HSE06 (relaxed in HSE06) gives an interstitial O2 molecule in amorphous InGaZnO4 (Fermi level at the conduction band minimum, against O2 gas) (remark: a learned potential made the glass; not checked against measurements, and a related check on crystals missed; without dispersion) a site-to-site spread (1σ) in formation energy next to voids for charge state 0 of 0.45 eV, a site-to-site spread (1σ) in formation energy next to voids for charge state -1 of 0.30 eV and a site-to-site spread (1σ) in formation energy next to voids for charge state -2 of 0.34 eV.